[HSE06] tetragonal AgInSn2 (space group P4/mmm, no. 123), (110) surface, 11.7 Å slab: work function Φ = 4.1 eV
[PBEsol] triclinic AuCs2CuSeTe (space group P1, no. 1) (remark: doubtful: it relaxed to a cell whose proportions differ from the given one's by over 8%): theoretical Eg = 1.3 eV
[PET-OMat-S (machine-learned potential)] orthorhombic Fe5Ni2PdPt2 (space group Pmmm, no. 47): heat of formation = -0.1 eV atom⁻¹
[HSE06] monoclinic CaO6Sr2Ta (space group P2_1/c, no. 14), La-on-Ca substitution, 1-in-4 replacement: ΔE_sub = -4.2 eV
[PBEsol] orthorhombic Cd4HgS4Te (space group Imm2, no. 44), (010) surface, 8.5 Å slab: ionisation energy = 5.3 eV
[r2SCAN] trigonal Al9FeMg3Si5 (space group P31m, no. 157): mean density of states in a window of roughly ±0.4 eV centred on EF = 0.215 states/eV per atom
[PBEsol] rhombohedral Au2GeSb (space group R-3m, no. 166): V/N = 21 Å³ per atom
[r2SCAN] hexagonal NPdTi2 (space group P6_3/mmc, no. 194), neutral missing N atom, 32 atoms/cell: mean density of states in a window of roughly ±0.4 eV centred on EF = 0.757 states/eV per atom
[HSE06] trigonal AlBa2Ga3O8 (space group P3, no. 143): theoretical Eg = 5.0 eV
[PET-OMAD-S (machine-learned potential)] trigonal C2Hf2NTa (space group P3m1, no. 156), neutral missing Hf atom (next to 3 C and 3 N), 54-atom supercell, referenced to the pure elements: formation enthalpy = 5.2 eV
[r2SCAN] MgMoN2 (space group P63/mmc), Ti substituting for Mo, 1 in 8: cell parameter a = 2.922 Å, unit-cell edge length c = 10.47 Å, doped-site bond distance d_avg, averaged over the 6 nearest neighbours = 2.113 Å, volume change per atom = 0.277 %
[PBEsol+DMFT] Zr2InAl (space group I-4m2), V substituting for Zr (site 1 of 2), 1 in 18: maximum dynamically screened moment of a d shell in the paramagnetic state = 0.790 μB, maximum instantaneous local moment of a d shell = 2.206 μB